1. wurtzite Al0.67Sc0.33N containing 16.7 at.% boron relative to total cations, (0001) epitaxial film, +2% biaxial strain, alloy modeled by one Al24Sc16B8N48 SQS, polarization reversal of 48 formula units along the lowest path found without constraints: r2SCAN+rVV10 (remark: not checked against measurements) barrier height for polarization switching 63.5 meV per formula unit
2. wurtzite AlN containing 8.33 at.% gadolinium relative to total cations, zero external stress, single Al44Gd4N48 SQS cell, concerted ferroelectric switching via layered hexagonal geometry: LDA (remark: not checked against measurements) barrier height for polarization switching 193.1 meV per formula unit, end-point energy difference of the switching path (final minus initial) at fixed dopant arrangement 0.6 meV per formula unit
3. polar Pca2₁ Hf0.5Zr0.5O2 with cation-site fractions of 12.5% La and 12.5% Ta, zero stress, one Hf12Zr12La4Ta4O64 SQS supercell, coherent switching, oxygen moving across the cation planes, Pbcm pathway: PBEsol (remark: not checked against measurements; the polar phase is strongly distorted) barrier height for polarization switching 128.0 meV per formula unit, end-point energy difference of the switching path (final minus initial) at fixed dopant arrangement 3.2 meV per formula unit, ½ΔP on switching, c-axis component 77.1 μC/cm2
4. wurtzite ZnO:Mg with 50% cation substitution and Mg columns running along the c axis, Zn24Mg24O48 cell at zero stress, uniform ferroelectric switching through the h-BN-like structure: LDA (remark: not checked against measurements) barrier height for polarization switching 38.6 meV per formula unit, end-point energy difference of the switching path (final minus initial) at fixed dopant arrangement 0.0 meV per formula unit
5. w-GaN, (0001) film, +1% biaxial strain, lowest-barrier unconstrained switching path found, 48 f.u.: r²SCAN (remark: not checked against measurements) barrier height for polarization switching 115.4 meV per formula unit
6. polar Pca2₁ HfO2 with cation-site fractions of 6.25% Sc and 6.25% Ta, zero stress, one Hf28Sc2Ta2O64 SQS supercell, coherent switching, oxygen moving across the cation planes, Pbcm pathway: HSE06 on r2SCAN+rVV10 geometries (remark: not checked against measurements) barrier height for polarization switching 190.9 meV per formula unit
7. wurtzite AlN with Er on 33.3% of the cation sites, stress-free, one quasi-random Al32Er16N48 cell, lowest unconstrained path found for polarization reversal in 48 formula units: HSE06 on r2SCAN+rVV10 geometries (remark: not checked against measurements) barrier height for polarization switching 30.7 meV per formula unit
8. polar orthorhombic (Pca21) HfO2 with Sn on 3.12% of the cation sites and uncompensated vacancies on 1.56% of the O sites, stress-free, one quasi-random Hf31SnO63 cell, uniform polarization reversal with oxygen crossing the cation planes, through Pbcm: PBEsol (remark: not checked against measurements) barrier height for polarization switching 158.3 meV per formula unit, end-point energy difference of the switching path (final minus initial) at fixed dopant arrangement -0.1 meV per formula unit, ½ΔP on switching, c-axis component 67.1 μC/cm2